Computed values

Q: What does PBEsol give for the band of the Si-N stretch of N bonded to two C and Si (mixed with the motion of the slab's own bonds; one mode per cell) at the reacting site after the step Si-H* + Hf(NEtMe)4 → Si-NEtMe* + HfH(NEtMe)3 on Si(100)-(2×1), with one H on each dimer atom (1.2 nm² cell) (remark: the product may have lower forms)?
A: The average length of the bonds undergoing the stretching vibration is 1.737 Å.